We ran EAM (force field) on the (0 1 0) facet of FeCo₂Pt in #12 (film thickness 3.9 Å) and found that its surface energy is 2.63 J/m².

When the (11-20) facet of AlIr in #166 (film thickness 8.4 Å) is calculated with LDA, the surface energy is 2.42 J/m².

When the (11-20) facet of Pb₄SnSe₄Te in #160 (film thickness 8.7 Å) is calculated with GGA-PBE (remark: doubtful: it includes the strain energy of another functional's geometry), the surface energy is 0.24 J/m².

When the (10-10) facet of VNbC₂ in #166 (film thickness 4.4 Å) is calculated with GGA-PBE, the surface energy is 3.34 J/m².

We ran LDA on the (1 1 0) facet of B2 TiZn in #221 (film thickness 6.6 Å) (remark: doubtful: it includes the strain energy of another functional's geometry) and found that its surface energy is 2.21 J/m².

When the (1 1 0) facet of B1 CeS (film thickness 16.1 Å) is calculated with GGA-PBE, the surface energy is 1.22 J/m².

We ran MACE-MPA-0 (machine-learned potential) on the (11-20) surface of GeSiCSn in P3m1 (7.4 Å film) and found that its surface energy is 0.92 J/m².

When the (0 1 0) facet of Hf₂Ti₇ in #38 (film thickness 6.8 Å) is calculated with PET-OMat-S (machine-learned potential), the surface energy is 1.87 J/m².

When the (1 0 0) facet of ordered W₀.₅Mo₀.₅Si₂ in #12 (film thickness 7.8 Å) is calculated with RPBE (remark: doubtful: it includes the strain energy of another functional's geometry), the surface energy is 2.36 J/m².

When the (11-20) surface of ZrMoN2 in P-6m2 (7.3 Å film) is calculated with LDA (remark: doubtful: it includes the strain energy of another functional's geometry), the surface energy is 2.52 J/m².

When the (1 1 1) facet of Fe in #225 (film thickness 11.8 Å) is calculated with PET-OMat-S (machine-learned potential), the surface energy is 2.49 J/m². Experimentally, Fe (Im-3m) has a mean surface energy of 2 J/m² (rounded value).

When the (0 1 0) facet of ordered Sc₀.₈Al₀.₂N in #71 (film thickness 4.4 Å) is calculated with PET-OMAD-S (machine-learned potential), the surface energy is 1.18 J/m².

We ran GGA-PBE on the (1 0 0) facet of alpha-PbO2-type GeO₂ (film thickness 8.7 Å) (remark: doubtful: it includes the strain energy of another functional's geometry) and found that its surface energy is 1.46 J/m².

When the (1 0 0) facet of TiSnO₄ in #119 (film thickness 3.8 Å) is calculated with rigid-ion Morse (force field), the surface energy is 1.59 J/m².

We ran revPBE on the (0 1 0) facet of orthorhombic PdSi (film thickness 6.9 Å) (remark: doubtful: it includes the strain energy of another functional's geometry) and found that its surface energy is 1.32 J/m².

We ran LDA on the (0 1 0) facet of In₂Ga₂P₃Bi in #8 (film thickness 6.1 Å) (remark: doubtful: it includes the strain energy of another functional's geometry) and found that its surface energy is 0.67 J/m².

When the (110) surface of B2 PtAl in Pm-3m (6.6 Å film) is calculated with SevenNet-l3i5 (machine-learned potential), the surface energy is 1.00 J/m².

When the (0 1 0) facet of ordered Mg₀.₆Zn₀.₄O in #71 (film thickness 6.4 Å) is calculated with GGA-PBEsol, the surface energy is 0.91 J/m².

When the (11-20) facet of KCaCO₃F in #187 (film thickness 12.9 Å) is calculated with r²SCAN+D3(BJ)-ATM, the surface energy is 0.62 J/m².

We ran SevenNet-l3i5 (machine-learned potential) on the (11-20) facet of CaCd₂P₂ in #164 (film thickness 6.4 Å) and found that its surface energy is 0.63 J/m².

When the (1 0 1) facet of Zr₂Fe in #140 (film thickness 8.3 Å) is calculated with LDA (remark: doubtful: it includes the strain energy of another functional's geometry), the surface energy is 2.08 J/m².

When the (0 1 0) facet of Hg₂ZnSTe₂ in #44 (film thickness 4.4 Å) is calculated with SevenNet-0 (machine-learned potential), the surface energy is 0.06 J/m².

When the (0 0 1) facet of Ga₂Al₂GeO₈ in #12 (film thickness 15.2 Å) is calculated with MACE-MPA-0 (machine-learned potential), the surface energy is 1.14 J/m².

We ran PW91 on the (0001) facet of alpha-quartz SiO₂ in #154 (film thickness 7.3 Å) (remark: doubtful: it includes the strain energy of another functional's geometry) and found that its surface energy is 2.30 J/m². In the lab, SiO2 (quartz, P3121) shows a mean surface energy of 0.78 J/m² (powder).

When the (0001) facet of MgAl₂ in #164 (film thickness 14.3 Å) is calculated with GGA-PBE, the surface energy is 0.93 J/m².

We ran LDA on the (0 0 1) facet of 3C-Ag (film thickness 4.1 Å) (remark: doubtful: it includes the strain energy of another functional's geometry) and found that its surface energy is 1.32 J/m². Experimentally, Ag (Fm-3m) has a mean surface energy of 1.13 J/m² (solid-vapor).

We ran GGA-PBEsol on the (110) surface of Ru2PtNi in Pmmm (6.5 Å film) and found that its surface energy is 2.31 J/m².

We ran rigid-ion Morse (force field) on the (010) surface of α-PbO2-type SnO2 in Pbcn (5.8 Å film) and found that its surface energy is 1.91 J/m².

We ran PBEsol+D3(BJ) on the (1 1 0) facet of Li₂ClF in #123 (film thickness 7.2 Å) (remark: doubtful: the cells may differ in a second way, such as a distortion that only some of them made, so their differences needn't come from the stated change) and found that its surface energy is 0.24 J/m².

When the (0 0 1) facet of ordered In₀.₅Ga₀.₅Bi in #115 (film thickness 4.7 Å) is calculated with LDA, the surface energy is 0.35 J/m².

We ran WC on the (1 1 1) facet of L12 PtNi₃ in #221 (film thickness 8.4 Å) (remark: doubtful: it includes the strain energy of another functional's geometry) and found that its surface energy is 2.10 J/m².

When the (11-20) facet of IrCu in #187 (film thickness 4.0 Å) is calculated with GGA-PBE (remark: doubtful: it includes the strain energy of another functional's geometry), the surface energy is 2.17 J/m².